Computed values

## tetragonal Mg₂ZnSnSe₄ (space group I4̄2m)
HSE06 hybrid DFT results
remark: doubtful: the cell and its end members may not have kept one structure
energy of mixing ΔE_mix (reference states: Zn₃SnSe₄ and Mg₃SnSe₄, both in space group I4̄2m): -5.556 meV per atom

## tetragonal MgZn₂SnSe₄ (space group I4̄2m)
HSE06 hybrid DFT results
remark: doubtful: the cell and its end members may not have kept one structure
energy of mixing ΔE_mix (reference states: Zn₃SnSe₄ and Mg₃SnSe₄, both in space group I4̄2m): 11.91 meV per atom